Simulation summary

| compound | symmetry | case | method | remark | phonon-scattering resonance frequency f<sub>res</sub> [THz] |
|---|---|---|---|---|---|
| 4H-SiC | P63mc | Au on C's site, 4H polytype, hexagonal (h) C site, charge +1 | r2SCAN + T-matrix | not checked against measurements; the defect's scattering is probably a little low; a weak resonance can come from the cell's size | 1.4 |
| carbon (C) | Fd-3m, no. 227 | substitutional Nb impurity (NbC), defect charge -1, spin magnetic moment 2 μ<sub>B</sub> | HSE06 (partly with r2SCAN force constants) + T-matrix | not checked against measurements; leaves out scattering by the defect's spin or reorientation; from a small supercell, whose images affect the defect strongly | 4.9 |
| aluminium nitride (AlN) | - | Al-site Ba (BaAl), net charge -1 e | r2SCAN + T-matrix | not checked against measurements; the defect's scattering is probably a little low; a weak resonance can come from the cell's size | 2.6 |